First-principles data

Within r2SCAN meta-GGA, Cd2Ge3O8 (C2/m) (+1.2% axial strain in the [100] direction) is found to have an elastic strain energy of 0.682 meV atom⁻¹ and a uniaxial stress (+ tensile, − compressive) of 1.959 GPa.